Calculated properties

Within r2SCAN molecular dynamics, one impact of a neutral 50 eV Ar atom on fluorinated monoclinic HfO2(-111) surface with 18.3 F atoms per nm² (normal incidence (polar angle 0°), impact parameter 0.1 Å to the highest atom (F), 0.08 Å to F 1.8 Å above the top and 0.69 Å to Hf at the top, slab temperature 0 K, depths below the host's topmost atom, negative above) (remark: one trajectory, not a mean) is found to have an instantaneous projectile kinetic energy (t = 63.2 fs) of 0.13 eV, an instantaneous projectile kinetic energy (t = 104.9 fs) of 0.20 eV, an instantaneous projectile kinetic energy (t = 145.1 fs) of 0.21 eV and an instantaneous projectile kinetic energy (t = 187.1 fs) of 0.20 eV.